Mo-doped Ir(111) (one substitutional dopant, site 4.4 Å below the surface) / r²SCAN+rVV10 on rescaled rev-vdW-DF2 geometries (remark: the same calculation in rev-vdW-DF2 missed its lab check on pure metals) / substitution energy (Mo taken from solid Mo, Ir returned to solid Ir) -1.32 eV
Al₃Sc(111) slab with one Ta atom substituted at the Sc site 4.9 Å below its Al/Sc-terminated surface / BEEF-vdW on rescaled rev-vdW-DF2 geometries (remark: the same calculation in rev-vdW-DF2 missed its lab check on pure metals) / substitution energy (Ta taken from solid Ta, Sc returned to solid Sc) 0.86 eV
one tungsten atom incorporated on the tantalum sublattice of TaSi₂ at 1.2 Å below the silicon-terminated (10-12) face / BEEF-vdW on rescaled rev-vdW-DF2 geometries (remark: the same calculation in rev-vdW-DF2 missed its lab check on pure metals) / substitution energy (W taken from solid W, Ta returned to solid Ta) 0.55 eV / segregation energy (from the like site 4.2 Å deep, negative if this site is favored) -0.03 eV
As in place of one Al atom 4.0 Å below the Al-terminated Al3Ta(110) surface / RPBE on rescaled rev-vdW-DF2 geometries (remark: the same calculation in rev-vdW-DF2 missed its lab check on pure metals) / substitution energy (As taken from gaseous AsH3 minus 3/2 H2, Al returned to solid Al) 0.63 eV
Cl in place of one Al atom 4.7 Å below the Al-terminated θ-CuAl2(001) surface / r²SCAN+rVV10 on rescaled rev-vdW-DF2 geometries (remark: the same calculation in rev-vdW-DF2 missed its lab check on pure metals) / substitution energy (Cl taken from gaseous HCl minus ½ H2, Al returned to solid Al) 2.06 eV
Ta-substituted IrSi(011) (Si-terminated, one Si → Ta, site depth 2.7 Å), axes b < a < c / rev-vdW-DF2 (remark: this method missed its lab check on pure metals; a whole plane shifted sideways, so it may depend on the slab's size) / substitution energy (Ta taken from solid Ta, Si returned to solid Si) 0.55 eV
CoAl(110) slab with one Ta atom substituted at the Co site 0.2 Å below its Al/Co-terminated surface / RPBE on rescaled rev-vdW-DF2 geometries (remark: the same calculation in rev-vdW-DF2 missed its lab check on pure metals) / substitution energy (Ta taken from solid Ta, Co returned to ferromagnetic solid Co) 1.47 eV
Sc in place of one Al atom 4.2 Å below the Al/Ni-terminated NiAl(110) surface / BEEF-vdW on rescaled rev-vdW-DF2 geometries (remark: the same calculation in rev-vdW-DF2 missed its lab check on pure metals) / substitution energy (Sc taken from solid Sc, Al returned to solid Al) 0.52 eV